First-principles data

Calculations on Sr2FeAsO6 (I4/m) (spins alternating (001) planes) with GW (G₀W₀@r2SCAN) yield an extinction coefficient at 589 nm of 0.000.
With PBE0-1/3, we obtain for CdLi4N2 (#12) (+2.4% biaxial strain in the (0001) plane) (remark: doubtful) an extinction coefficient at 589 nm of 0.000.
With rev-vdW-DF2, we obtain for HNiTe2 (#31) (remark: doubtful) an extinction coefficient at 589 nm of 2.586.
Calculations on CO2 (#166) (at 1 GPa) with DD-PBE0 yield an extinction coefficient at 589 nm of 0.000 and an extinction coefficient at 193 nm of 0.000.
Calculations on GaIn5As3Sb3 (#25) (+1.5% biaxial strain in the (100) plane, other dimensions held) with mBEEF (remark: doubtful) yield an extinction coefficient at 589 nm of 1.483.
With r2SCAN meta-GGA, we obtain for CdAu2GeS4 (#31) (remark: doubtful) an extinction coefficient at 589 nm of 0.247.
With DFT (PBEsol), we obtain for KIrF6 (R-3m) an extinction coefficient at 589 nm of 0.001.
Calculations on Pd4Co5 (#139) with DFT (PBEsol) (remark: doubtful: two programs disagree under PBEsol) yield an extinction coefficient at 589 nm of 4.643.
With r2SCAN meta-GGA, we obtain for TaP (#63) (remark: doubtful: two programs disagree under PBEsol) an extinction coefficient at 589 nm of 2.881.
Calculations on W3CrO12 (I4mm) (on the lattice of W3MoO12) with EV93 (remark: doubtful) yield an extinction coefficient at 589 nm of 1.276.
Calculations on PbS (#63) with mBEEF (remark: doubtful) yield an extinction coefficient at 589 nm of 0.564.
With r2SCAN meta-GGA, we obtain for Hf2B3 (#63) (remark: doubtful: two programs disagree under PBEsol) an extinction coefficient at 589 nm of 2.359 and an extinction coefficient at 193 nm of 1.986.